First-principles data

We ran r2SCAN meta-GGA on Ta2TiW3 in P4/mmm and found that its Ti 3d PDOS per atom integrated over occupied states is 2.9, its occupied Ti 3d band centre relative to E_F is -1.33 eV, its Ta 5d PDOS per atom integrated over occupied states is 4.0, its occupied Ta 5d band centre relative to E_F is -2.16 eV, its W 5d PDOS per atom integrated over occupied states is 5.0 and its occupied W 5d band centre relative to E_F is -1.91 eV.